Computed values

TaTi3C2N2 [#166], (11-20)-oriented surface, 6.1-Å-thick slab by r²SCAN+SOC → density of states N(E) averaged over approximately E_F ± 0.2 eV 0.478 states/eV per atom